{"compound": "AuCuSn₂ (101̄0)", "space_group": "P3̄m1, #164", "system": "film thickness 7.3 Å", "method": "optB88-vdW", "remark": "doubtful: it includes the strain energy of another functional's geometry", "surface energy [J m⁻²]": 1.02}
{"compound": "trihafnium tetranitride", "space_group": "I4₁/amd, #141", "system": "bismuth substituting for hafnium (4-fold site), on 1 of 12 sublattice sites", "method": "HSEsol", "theoretical largest gap near E_F [eV]": 0.403, "theoretical energy separation between the highest filled and lowest empty states [eV]": 0.000, "experiment": "undoped Hf3N4 (cubic Th3P4 type, I-43d): band gap = 1.8 eV (nearly direct; spectroscopy combined with theory, soft X-ray spectroscopy)"}
{"compound": "Sc₂Al (112̄0)", "space_group": "P6₃/mmc, #194", "system": "film thickness 7.3 Å", "method": "DFT-PBE", "WF [eV]": 3.80}
{"compound": "LaSi₂TaO₈", "space_group": "I4̄m2, #119", "method": "DFT-PBEsol", "unit-cell edge length a [Å]": 6.868, "lattice constant c [Å]": 5.979}